First-principles data

Task: estimate the HSE06 result for the Co2Ge3O8 (110) surface (C2/m, #12) (d_slab = 14.7 Å).
Answer: maximum atom-resolved spin moment 2.663 μ_B

Task: estimate the SevenNet-0 (machine-learned potential) result for Sc3TiCo16Au4 (P-43m, #215).
Answer: isotropic shear modulus μ (Hill approximation) 42.12 GPa, Hill-averaged Young's modulus 116.6 GPa, maximum phonon frequency at Γ (simulation cell) 307.7 cm^-1, TiCo4Au–ScCo4Au mixing energy (F-43m endmembers as reference) 0.832 meV per atom, ν_VRH 0.384 and longitudinal sound velocity v_l (polycrystalline) 4.752 km s⁻¹

Task: estimate the PET-MAD-S 1.6 (machine-learned potential) result for Ba4Si3Ge9 (Cm, #8).
Answer: Debye temperature Θ_D from the average sound velocity 200.8 K

Task: estimate the PBEsol result for C substituting for N (next to 1 Al) in Ga2AlNAs2 (P3m1) (12.5% C).
Answer: density of states within about 0.4 eV of the Fermi energy 0.117 states/eV per atom

Q: What does r²SCAN+SOC give for Sc5Ga2N7 (C2/m)?
A: The directionally averaged hole effective mass (harmonic mean) is 0.442 m_e.

Task: estimate the PBEsol result for HfRhGe (P31m).
Answer: density of states within about 0.4 eV of the Fermi energy 0.585 states/eV per atom

Q: What does r²SCAN+rVV10 give for a two-dimensional crystal of YFeF6 (C2/m, #12) (2-layer)?
A: The conduction band minimum below the vacuum level is 6.4 eV.

Task: estimate the PBEsol result for the (110) surface of Mn2Au3Al (P4mm) (9.5 Å film).
Answer: net magnetic moment μ 1.4 μ_B/atom

Task: estimate the HSE06 result for Al substituting for Si (site 5 of 6) in Si3GeSn2 (P3m1) (1 in 18) (remark: doubtful: it includes the strain energy of another functional's geometry).
Answer: substitution energy 0.2 eV

Task: estimate the DD-RSH-CAM result for V substituting for Se in Li4SeO5 (C2/c) (1 in 4) (remark: doubtful).
Answer: calculated largest energy gap near the Fermi level 4.540 eV

Q: What does PBEsol give for a neutral Cs vacancy in CsAgCl2 (P4/nmm) (32-atom cell, from the pure elements)?
A: The energy of formation is 4.0 eV.

Q: What does rVV10 give for the v_Pd[0] defect in Pd2S3 (Pmmn, #59) (30-atom supercell, Pd-rich conditions)?
A: The energy of formation is 1.5 eV.

Q: What does MACE-MPA-0 (machine-learned potential) give for GaAl2As3 (Cmc21, #36)?
A: The softest optical mode frequency at q = 0 (negative if unstable) is 77.03 cm^-1.

Q: What does LDA give for the Nb_Al defect in RuAl2 (I4/mmm, #139) (1 of 18 replaced) (remark: doubtful)?
A: The substitution energy is 1.8 eV.

Task: estimate the rev-vdW-DF2 result for CaMg4Sn3 (P4/mmm, #123).
Answer: density of states within about 0.4 eV of the Fermi energy 0.256 states/eV per atom

Q: What does r²SCAN give for Cu2GeTeSe2 (Cmc21)?
A: The ρ is 5.789 g/cm^3, the mean NN distance is 2.421 Å, the lattice parameter along the a axis is 11.91 Å, the b-axis length is 6.987 Å, the c is 6.690 Å and the average distance from Se to its 4 nearest neighbors is 2.407 Å.